Relaxed structures from a DFT study of Cr on Si's site at the perfect screw dislocation in Si (Fd-3m)

They can include metastable forms and reference structures, such as a clean host or a free molecule. Learned potentials proposed many of the starting structures, and made any amorphous part.

The defect in the dipole's cell (CrSi575, charge -1, net moment 3 μB), relaxed in r2SCAN:
576
Lattice="20.3435 -18.8596 1.9249 19.8426 18.8596 -1.9245 0 0 15.3992" pbc="T T T"
Si 28.891 9.811 -0.955
Si 13.278 8.982 -0.71
Si 26.659 9.062 -0.738
Si 13.278 6.622 -0.636
Si 15.501 9.778 -0.558
Si 24.41 13.01 -0.574
Si 17.765 5.877 -0.462
Si 24.446 5.916 -0.531
Si 19.984 6.682 -0.45
Si 19.973 9.039 -0.494
Si 22.195 9.843 -0.534
Si 15.495 12.137 -0.529
Si 22.186 12.203 -0.483
Si 17.716 12.936 -0.447
Si 17.795 3.522 -0.321
Si 17.692 15.291 -0.318
Si 19.905 16.104 -0.291
Si 13.574 -0.453 0.048
Si 26.689 -0.37 0.039
Si 15.739 0.363 -0.031
Si 39.048 0.384 0.008
Si 19.841 18.456 -0.044
Si 5.592 0.44 0.081
Si 24.653 -3.506 0.394
Si 13.506 -2.813 0.359
Si 28.784 0.545 0.444
Si 5.484 2.785 0.358
Si 34.527 3.479 0.399
Si 26.874 -2.698 0.53
Si 32.313 2.664 0.535
Si 11.32 -3.703 0.643
Si 7.717 3.508 0.607
Si 11.307 -6.022 0.719
Si 7.711 5.882 0.7
Si 29.15 -6.666 0.831
Si 30.013 6.67 0.852
Si 30.021 9.028 0.924
Si 9.055 -6.689 1.044
Si 9.926 6.652 1.045
Si 9.927 9.015 0.963
Si 31.366 -5.892 1.166
Si 31.358 -3.52 1.234
Si 27.759 6.012 1.178
Si 12.162 9.761 1.181
Si 25.546 9.849 1.234
Si 12.207 2.678 1.348
Si 27.748 3.695 1.254
Si 14.41 5.848 1.337
Si 25.544 12.213 1.298
Si 6.761 -2.665 1.38
Si 16.634 6.647 1.437
Si 23.328 6.703 1.403
Si 16.623 9.004 1.385
Si 23.319 9.061 1.372
Si 18.845 9.806 1.431
Si 14.38 12.913 1.39
Si 4.541 -3.486 1.501
Si 33.586 -2.794 1.528
Si 25.569 2.791 1.541
Si 14.429 3.488 1.488
Si 21.107 5.902 1.482
Si 18.833 12.163 1.473
Si 21.053 12.967 1.465
Si 10.289 -0.549 1.605
Si 18.92 2.735 1.638
Si 21.132 3.545 1.615
Si 21.022 15.322 1.606
Si 23.338 -0.381 1.929
Si 33.521 -0.448 1.857
Si 2.19 0.414 1.908
Si 12.41 0.354 1.883
Si 18.993 0.384 1.902
Si 25.502 0.431 1.86
Si 35.729 0.36 1.933
Si 16.787 -0.431 1.953
Si 6.672 -0.34 2.029
Si 19.152 -16.123 2.181
Si 21.363 -15.308 2.202
Si 21.283 -3.54 2.208
Si 16.834 -2.785 2.184
Si 21.346 -12.953 2.332
Si 19.09 -6.701 2.337
Si 21.308 -5.895 2.347
Si 14.622 -3.59 2.289
Si 23.494 -2.725 2.252
Si 35.66 2.706 2.271
Si 4.358 3.572 2.284
Si 16.883 -12.218 2.375
Si 23.565 -12.15 2.407
Si 16.877 -9.861 2.425
Si 23.566 -9.791 2.438
Si 19.098 -9.057 2.381
Si 14.632 -5.945 2.419
Si 14.661 -13.021 2.469
Si 25.793 -6.628 2.509
Si 10.156 -2.774 2.512
Si 12.413 -9.092 2.624
Si 25.786 -8.984 2.574
Si 12.417 -6.743 2.631
Si 28.043 -3.489 2.57
Si 31.155 3.494 2.57
Si 28.029 -5.859 2.693
Si 8.813 2.865 2.654
Si 31.15 5.855 2.705
Si 8.709 0.56 2.931
Si 28.766 0.596 2.898
Si 28.893 9.832 2.903
Si 7.935 -5.867 3.036
Si 11.06 5.846 3.038
Si 32.509 -6.749 3.09
Si 28.901 2.903 3.108
Si 26.658 9.087 3.145
Si 7.947 -3.498 3.155
Si 30.257 -2.761 3.178
Si 11.062 3.481 3.18
Si 13.286 6.63 3.224
Si 26.654 6.736 3.155
Si 13.28 8.989 3.154
Si 24.438 5.933 3.331
Si 15.504 9.78 3.296
Si 22.193 9.835 3.314
Si 15.495 12.137 3.329
Si 24.407 12.998 3.264
Si 34.71 -3.591 3.443
Si 17.759 5.869 3.387
Si 19.981 6.675 3.398
Si 19.97 9.032 3.355
Si 22.185 12.193 3.363
Si 17.714 12.94 3.408
Si 3.389 -2.719 3.484
Si 15.569 2.701 3.474
Si 17.787 3.512 3.527
Si 24.453 3.577 3.459
Si 17.687 15.296 3.543
Si 36.923 -2.787 3.553
Si 22.244 2.768 3.566
Si 19.899 16.106 3.567
Si 3.233 -0.379 3.825
Si 36.888 -0.433 3.804
Si 26.746 -0.334 3.754
Si 15.618 0.358 3.833
Si 22.282 0.418 3.835
Si 39.088 0.382 3.847
Si 19.823 18.455 3.847
Si 13.39 -0.458 3.932
Si 20.098 -0.403 3.861
Si 5.401 0.434 3.901
Si 32.511 0.362 3.876
Si 22.49 -16.095 4.101
Si 18.032 -15.345 4.143
Si 17.953 -3.57 4.125
Si 20.163 -2.755 4.102
Si 30.392 -0.549 4.119
Si 24.638 -3.489 4.238
Si 13.495 -2.803 4.209
Si 5.469 2.792 4.21
Si 18.008 -12.988 4.279
Si 24.686 -12.934 4.334
Si 20.227 -12.181 4.268
Si 20.221 -9.823 4.308
Si 22.443 -9.019 4.348
Si 15.756 -6.726 4.332
Si 22.439 -6.66 4.296
Si 17.974 -5.925 4.256
Si 34.523 3.488 4.257
Si 13.539 -12.239 4.439
Si 15.758 -9.083 4.366
Si 24.661 -5.852 4.39
Si 26.857 -2.669 4.352
Si 32.302 2.686 4.398
Si 26.909 -12.153 4.503
Si 13.539 -9.887 4.504
Si 26.911 -9.798 4.514
Si 11.262 -3.525 4.459
Si 7.655 3.681 4.493
Si 11.268 -5.9 4.556
Si 7.668 6 4.566
Si 29.147 -6.688 4.68
Si 30.019 6.661 4.695
Si 29.14 -9.046 4.757
Si 9.929 9.019 4.812
Si 30.02 9.022 4.769
Si 9.051 -6.665 4.903
Si 9.922 6.662 4.889
Si 31.399 -6.021 4.996
Si 31.41 -3.699 5.046
Si 27.792 5.922 5.035
Si 27.795 3.562 5.12
Si 12.16 9.767 5.051
Si 25.529 9.879 5.092
Si 6.771 -2.697 5.2
Si 12.217 2.649 5.227
Si 14.41 5.835 5.193
Si 16.626 9 5.237
Si 23.313 9.066 5.228
Si 25.529 12.231 5.157
Si 14.376 12.915 5.248
Si 4.548 -3.504 5.338
Si 14.437 3.471 5.347
Si 21.1 5.906 5.336
Si 16.634 6.641 5.289
Si 23.318 6.708 5.263
Si 18.849 9.804 5.281
Si 18.84 12.162 5.322
Si 21.062 12.97 5.314
Si 33.593 -2.812 5.372
Si 25.578 2.791 5.385
Si 8.69 0.531 5.453
Si 18.915 2.737 5.49
Si 21.126 3.55 5.471
Si 21.036 15.327 5.453
Si 33.653 -0.455 5.717
Si 6.57 -0.373 5.734
Si 18.987 0.385 5.745
Si 25.651 0.442 5.676
Si 16.793 -0.432 5.766
Si 23.441 -0.372 5.768
Si 2.188 0.411 5.815
Si 35.821 0.355 5.781
Si 12.306 0.324 5.878
Si 19.164 -16.127 6.03
Si 16.832 -2.783 6.029
Si 21.375 -15.317 6.051
Si 14.621 -3.592 6.136
Si 21.287 -3.532 6.06
Si 23.5 -2.718 6.107
Si 35.671 2.698 6.115
Si 4.353 3.569 6.142
Si 21.352 -12.961 6.182
Si 16.883 -12.213 6.228
Si 19.099 -9.052 6.233
Si 19.093 -6.696 6.191
Si 21.311 -5.889 6.198
Si 14.662 -13.014 6.328
Si 23.571 -12.158 6.257
Si 16.878 -9.856 6.277
Si 23.564 -9.802 6.287
Si 14.635 -5.947 6.262
Si 12.409 -9.086 6.447
Si 25.791 -9.021 6.417
Si 12.411 -6.729 6.434
Si 25.784 -6.659 6.351
Si 28.003 -3.512 6.384
Si 8.822 2.754 6.361
Si 31.131 3.486 6.437
Si 28.009 -5.877 6.533
Si 10.165 -2.882 6.505
Si 30.371 -0.592 6.603
Si 31.138 5.854 6.558
Si 28.892 9.819 6.749
Si 10.27 -0.576 6.781
Si 7.918 -5.861 6.896
Si 30.252 -2.899 6.883
Si 11.043 5.847 6.883
Si 32.503 -6.743 6.978
Si 7.916 -3.496 7.034
Si 28.906 2.797 7.032
Si 11.031 3.478 7.003
Si 26.652 6.739 6.969
Si 13.279 8.976 7.007
Si 26.655 9.085 6.973
Si 13.278 6.617 7.072
Si 15.502 9.776 7.145
Si 24.411 13.01 7.13
Si 17.766 5.877 7.241
Si 24.444 5.925 7.178
Si 19.973 9.039 7.209
Si 22.196 9.844 7.169
Si 15.497 12.134 7.178
Si 22.187 12.203 7.219
Si 34.696 -3.59 7.305
Si 3.412 -2.722 7.327
Si 15.586 2.707 7.335
Si 24.466 3.568 7.314
Si 19.985 6.682 7.254
Si 17.717 12.935 7.255
Si 36.907 -2.785 7.413
Si 22.253 2.766 7.413
Si 17.797 3.522 7.384
Si 17.693 15.29 7.388
Si 19.905 16.104 7.41
Si 32.378 0.299 7.594
Si 3.369 -0.378 7.685
Si 20.111 -0.4 7.706
Si 26.654 -0.385 7.692
Si 36.836 -0.438 7.711
Si 15.741 0.365 7.676
Si 22.326 0.415 7.672
Si 39.034 0.378 7.724
Si 19.839 18.456 7.663
Si 13.575 -0.452 7.751
Si 5.594 0.44 7.783
Si 28.764 0.559 7.824
Si 22.483 -16.095 7.966
Si 18.037 -15.343 7.989
Si 17.952 -3.562 7.975
Si 20.167 -2.752 7.955
Si 18.011 -12.989 8.127
Si 20.228 -12.183 8.114
Si 22.435 -6.668 8.145
Si 17.97 -5.919 8.107
Si 24.637 -3.512 8.083
Si 13.508 -2.811 8.06
Si 5.485 2.784 8.059
Si 34.516 3.461 8.095
Si 24.686 -12.935 8.195
Si 20.221 -9.828 8.156
Si 15.754 -9.081 8.217
Si 22.441 -9.025 8.196
Si 15.75 -6.724 8.185
Si 24.656 -5.871 8.234
Si 26.854 -2.714 8.214
Si 32.298 2.636 8.219
Si 13.527 -12.229 8.291
Si 11.322 -3.7 8.345
Si 7.717 3.509 8.307
Si 26.902 -12.136 8.402
Si 13.526 -9.864 8.351
Si 26.904 -9.787 8.392
Si 11.308 -6.019 8.42
Si 7.71 5.884 8.401
Si 29.138 -6.687 8.524
Si 29.141 -9.046 8.607
Si 30.022 6.671 8.551
Si 30.024 9.03 8.624
Si 9.056 -6.683 8.746
Si 9.925 6.655 8.746
Si 9.924 9.019 8.664
Si 31.359 -5.931 8.848
Si 31.347 -3.575 8.905
Si 27.775 3.686 8.942
Si 27.772 6.005 8.871
Si 12.155 9.779 8.888
Si 25.547 9.851 8.948
Si 12.206 2.679 9.049
Si 14.41 5.848 9.043
Si 25.544 12.215 9.006
Si 6.762 -2.665 9.08
Si 16.633 6.648 9.139
Si 23.328 6.706 9.112
Si 16.624 9.005 9.088
Si 23.32 9.064 9.077
Si 18.846 9.807 9.132
Si 14.372 12.922 9.088
Si 4.543 -3.487 9.203
Si 33.559 -2.801 9.225
Si 25.6 2.788 9.241
Si 14.427 3.489 9.192
Si 21.109 5.902 9.186
Si 18.835 12.163 9.175
Si 21.053 12.968 9.166
Si 10.288 -0.548 9.304
Si 18.924 2.735 9.342
Si 21.137 3.545 9.323
Si 21.024 15.322 9.306
Si 33.371 -0.469 9.599
Si 35.625 0.336 9.64
Si 2.189 0.414 9.61
Si 12.408 0.355 9.584
Si 19 0.385 9.614
Si 25.626 0.43 9.6
Si 16.791 -0.431 9.659
Si 23.426 -0.372 9.654
Si 6.676 -0.34 9.729
Si 19.145 -16.129 9.889
Si 21.358 -15.314 9.906
Si 21.297 -3.535 9.912
Si 16.837 -2.784 9.887
Si 21.34 -12.959 10.035
Si 19.094 -6.7 10.038
Si 21.314 -5.892 10.049
Si 14.624 -3.589 9.991
Si 23.515 -2.722 9.961
Si 35.628 2.684 9.979
Si 4.359 3.574 9.985
Si 16.878 -12.225 10.075
Si 23.558 -12.158 10.108
Si 16.875 -9.865 10.125
Si 23.558 -9.802 10.138
Si 19.097 -9.058 10.081
Si 14.634 -5.944 10.121
Si 14.655 -13.032 10.167
Si 25.776 -6.649 10.205
Si 28.025 -3.539 10.229
Si 10.156 -2.772 10.212
Si 29.024 0.528 10.242
Si 12.416 -9.09 10.325
Si 25.775 -8.999 10.273
Si 12.419 -6.742 10.331
Si 31.168 3.478 10.268
Si 28.005 -5.89 10.381
Si 8.813 2.868 10.354
Si 31.158 5.842 10.399
Si 8.711 0.562 10.632
Si 28.895 9.825 10.605
Si 7.935 -5.866 10.739
Si 30.198 -2.685 10.71
Si 11.059 5.852 10.739
Si 32.494 -6.724 10.801
Si 28.937 2.813 10.751
Si 26.666 9.065 10.848
Si 7.947 -3.497 10.856
Si 11.062 3.485 10.881
Si 13.283 6.64 10.926
Si 26.673 6.704 10.862
Si 13.274 9.004 10.857
Si 24.448 5.924 11.031
Si 15.501 9.786 10.995
Si 22.192 9.837 11.015
Si 15.49 12.143 11.025
Si 24.407 13 10.968
Si 34.697 -3.582 11.143
Si 17.759 5.87 11.087
Si 19.979 6.676 11.099
Si 19.97 9.033 11.055
Si 22.185 12.195 11.065
Si 17.711 12.943 11.106
Si 3.391 -2.718 11.185
Si 15.568 2.699 11.174
Si 17.786 3.513 11.227
Si 24.474 3.568 11.16
Si 17.685 15.299 11.238
Si 36.912 -2.783 11.251
Si 22.261 2.763 11.267
Si 19.898 16.108 11.264
Si 3.238 -0.378 11.523
Si 26.97 -0.354 11.483
Si 36.848 -0.43 11.494
Si 15.612 0.356 11.531
Si 22.323 0.412 11.542
Si 39.061 0.381 11.54
Si 19.823 18.458 11.531
Si 13.385 -0.459 11.631
Si 20.126 -0.403 11.562
Si 32.207 0.257 11.631
Si 5.404 0.436 11.6
Si 22.491 -16.095 11.803
Si 18.007 -15.359 11.846
Si 17.96 -3.57 11.826
Si 20.173 -2.755 11.805
Si 24.664 -3.49 11.943
Si 13.493 -2.804 11.909
Si 5.472 2.795 11.91
Si 17.996 -13 11.981
Si 24.688 -12.932 12.035
Si 20.218 -12.187 11.969
Si 20.218 -9.828 12.009
Si 22.441 -9.022 12.049
Si 15.758 -6.728 12.033
Si 22.443 -6.661 11.998
Si 17.977 -5.925 11.957
Si 26.901 -2.692 12.048
Cr 29.96 -0.648 12.046
Si 34.474 3.453 11.961
Si 13.54 -12.245 12.139
Si 15.758 -9.085 12.066
Si 24.668 -5.854 12.092
Si 32.249 2.614 12.115
Si 26.911 -12.147 12.204
Si 13.541 -9.892 12.203
Si 26.913 -9.791 12.215
Si 11.26 -3.527 12.159
Si 7.658 3.686 12.193
Si 11.267 -5.902 12.256
Si 7.671 6.006 12.266
Si 29.144 -6.668 12.375
Si 30.025 6.639 12.393
Si 29.142 -9.03 12.457
Si 9.929 9.034 12.512
Si 30.02 9.005 12.467
Si 9.052 -6.67 12.604
Si 9.923 6.674 12.589
Si 31.373 -5.916 12.679
Si 31.36 -3.56 12.688
Si 27.817 5.843 12.728
Si 12.151 9.809 12.744
Si 27.842 3.454 12.825
Si 25.533 9.87 12.789
Si 6.771 -2.696 12.9
Si 12.216 2.649 12.925
Si 14.409 5.835 12.888
Si 16.624 9.003 12.934
Si 23.315 9.063 12.925
Si 25.531 12.224 12.855
Si 14.371 12.928 12.942
Si 4.548 -3.502 13.04
Si 14.435 3.471 13.044
Si 21.102 5.904 13.032
Si 16.632 6.643 12.987
Si 23.321 6.704 12.958
Si 18.848 9.807 12.979
Si 18.838 12.164 13.019
Si 21.06 12.972 13.013
Si 33.575 -2.779 13.063
Si 25.601 2.764 13.081
Si 8.691 0.532 13.153
Si 18.915 2.735 13.185
Si 21.128 3.549 13.164
Si 21.035 15.329 13.15
Si 6.571 -0.372 13.433
Si 33.59 -0.42 13.389
Si 18.982 0.383 13.43
Si 25.747 0.42 13.365
Si 16.789 -0.435 13.457
Si 23.504 -0.379 13.467
Si 2.188 0.414 13.506
Si 35.779 0.358 13.469
Si 12.303 0.324 13.576
Si 19.156 -16.128 13.728
Si 21.369 -15.317 13.749
Si 16.83 -2.786 13.725
Si 14.618 -3.596 13.834
Si 21.3 -3.533 13.762
Si 23.52 -2.722 13.81
Si 35.662 2.699 13.81
Si 4.355 3.573 13.84
Si 21.351 -12.96 13.88
Si 16.867 -12.227 13.929
Si 19.094 -9.057 13.934
Si 19.094 -6.699 13.891
Si 21.315 -5.89 13.899
Si 14.644 -13.041 14.029
Si 23.571 -12.155 13.956
Si 16.872 -9.866 13.977
Si 23.568 -9.798 13.987
Si 14.632 -5.951 13.961
Si 12.407 -9.094 14.146
Si 25.796 -9.012 14.118
Si 12.409 -6.736 14.133
Si 25.796 -6.648 14.055
Si 28.038 -3.489 14.101
Si 8.823 2.755 14.06
Si 28.022 -5.858 14.239
Si 10.164 -2.883 14.205
Si 31.112 3.463 14.15
Si 31.13 5.834 14.266
Si 10.269 -0.577 14.481
Si 30.384 -0.451 14.54
Si 7.918 -5.863 14.595
Si 30.27 -2.787 14.605
Si 11.043 5.849 14.579
Si 32.484 -6.685 14.661
Si 7.916 -3.498 14.734
Si 11.032 3.48 14.702
Si 26.663 6.709 14.65
Si 28.912 2.73 14.813
Si 34.69 -3.577 14.985
Si 3.41 -2.719 15.026
Si 15.585 2.705 15.03
Si 24.465 3.558 14.998
Si 36.906 -2.78 15.106
Si 22.249 2.761 15.104
Si 22.308 0.408 15.335
Si 3.366 -0.376 15.38
Si 20.096 -0.404 15.385
Si 36.854 -0.43 15.375
Si 32.434 0.338 15.353
Si 20.161 -2.755 15.647
Si 22.485 -16.092 15.662
Si 18.03 -15.343 15.686
Si 17.948 -3.566 15.671
Si 18.009 -12.989 15.825
Si 20.227 -12.182 15.812
Si 22.44 -6.665 15.846
Si 17.966 -5.923 15.805
Si 24.689 -12.931 15.893
Si 20.223 -9.827 15.855
Si 15.749 -9.086 15.916
Si 22.444 -9.022 15.896
Si 15.747 -6.728 15.883
Si 24.663 -5.864 15.938
Si 13.518 -12.239 15.993
Si 26.905 -12.129 16.102
Si 13.522 -9.873 16.051
Si 26.911 -9.777 16.092
Si 29.146 -9.03 16.311
